The (100) surface of Na3SrNb4O12 (Im-3) was studied in r²SCAN, where its E_vac − E_F equals 2.29 eV.
cubic GaB31N32 (No. 215) was studied in HSE, where its calculated energy gap equals 5.67 eV.
hexagonal Ir2N (No. 194) was studied in r2SCAN+rVV10, where its mass per unit volume equals 18.78 g/cm3, its energy relative to competing phases equals 977 meV per atom, its crystal binding energy relative to isolated atoms equals 5.70 eV per atom and its DOS at the Fermi level equals 0.86 per eV per atom.
Within r2SCANh, cubic Sn3PdCa24O32 (No. 221) is found to have a bandgap calculated with spin–orbit coupling (SOC) of 3.59 eV, a mass per unit volume of 3.77 g/cm3 and an energy relative to competing phases of 9 meV per atom.
Within r²SCAN, monoclinic Sr3Li4Si2N6 (No. 12) is found to have a mass per unit volume of 3.91 g/cm3 and a crystal binding energy relative to isolated atoms of 4.39 eV per atom.
Within the study of a defect (r2SCAN+rVV10, against HSE06's band edges), hydrogen at an interstitial site in orthorhombic Al6In6SbAs11 (No. 17) is found to have a defect formation enthalpy at mid-gap E_F under the growth conditions most favourable to the defect of 1.79 eV.
monoclinic Bi2Y2Sr9Se9 (No. 12) was studied in r²SCAN, where its E_f equals -2.09 eV per atom.
Within HSE, triclinic Ti3Al3La5O18 (No. 2) is found to have a volume of 11.6 A^3/atom.
Interstitial H in stannite Cu2ZnSiS4 (I-42m) was studied in r2SCAN, against HSE06's band edges, where its position of the defect's donor level below E_CBM equals 1.36 eV, its acceptor level above the VBM equals 1.18 eV, its depth of the defect's deepest level from the nearer band edge equals 1.18 eV and its formation energy of interstitial H⁺ with the Fermi level at the valence band maximum equals 1.00 eV.
B3P (Pa-3) was studied in r²SCAN, where its E_f equals -0.15 eV per atom.
Within r²SCAN, monoclinic Nb5ZrC6 (No. 12) is found to have an E_f of -0.70 eV per atom.
the olivine-type Ca2GeS4 (1 2 1) surface was studied in r²SCAN, where its E_vac − E_VBM equals 5.61 eV.
Within r²SCAN, orthorhombic Ag5MnSb2 (No. 25) is found to have a total magnetic moment per atom of 0.00 μ_B/atom.
the hexagonal Al3Co (20-21) surface (No. 194) (without spin polarization) was studied in r²SCAN, where its E_surf equals 1.66 J/m².
the monoclinic MgCu2SiTeSe3 (0 0 1) surface (No. 8) was studied in r2SCAN+rVV10, where its electron affinity E_ea calculated with a semilocal XC functional equals 3.65 eV and its semilocal IP equals 4.79 eV.
the triclinic Al23GdGeSi5O48 (0 0 1) surface (No. 1) was studied in r²SCAN, where its E_surf equals 1.19 J/m².
monoclinic Hg10GdLiSe4S8 (No. 7) was studied in r2SCAN+rVV10, where its volume equals 26.5 A^3/atom.
the triclinic Sr14K2Ge3Te9 (0 1 0) surface (No. 1) was studied in r2SCAN+rVV10 (remark: may be polar), where its E_surf equals 0.61 J/m².
hexagonal Bi2MnY (No. 194) was studied in r²SCAN, where its shear modulus μ equals 31 GPa and its modulus of elasticity equals 78 GPa.
tetragonal Ba4Li2Si4O12Te (No. 121) was studied in r²SCAN, where its B_0 equals 61 GPa.
Within r²SCAN, the (111) surface of CuSn4S8 (F-43m) is found to have an E_surf of 0.07 J/m².
orthorhombic In4Se5 (No. 57) was studied in r2SCAN+rVV10, where its area-weighted mean surface energy from the Wulff construction equals 0.29 J/m², its fractional area of the dominant set of symmetry-equivalent faces on the Wulff polyhedron equals 54 %, its flatness of the Wulff construction equals 2.32, its elongation ratio of the Wulff shape equals 1.09, its equilibrium crystal shape (ECS) sphericity Ψ equals 0.78 and its formation energy ΔE_f for a 5 nm crystallite equals -0.531 eV per atom.
Within r²SCAN, orthorhombic Cu2Pt13Ni3 (No. 65) (remark: the magnetic order is undecided) is found to have a total magnetic moment per atom of 0.30 μ_B/atom.
the rhombohedral Al3NbZrSc (10-11) surface (No. 160) was studied in r²SCAN, where its E_surf equals 1.78 J/m².